Calculated properties

Formula & Case & Theory & Remark & TS distance between the H and O atoms that become bonded [angstrom] & TS distance between the Ni and O atoms that become bonded [angstrom] & R(O-H) in the transition-state geometry, bond broken [angstrom] & TS bond length of the shorter of the two Ni–O bonds that are cleaved [angstrom] & R(Ni-O) in the transition-state geometry, longer of the two bonds broken [angstrom] & Lower bound on ν_imag at the transition state [1/cm] \\
\hline
α-cristobalite SiO2(101) with single silanols (one OH per surface Si) at 4.9 per nm² & reaction O-H* + Ni(acac)2 → O-Ni(acac)* + Hacac (first ligand exchange), cell cross-section 1.63 nm² parallel to the surface & r2SCAN+rVV10 & its electronic state is in doubt & 1.58 & 2.13 & 1.00 & 1.82 & 2.32 & 129 \\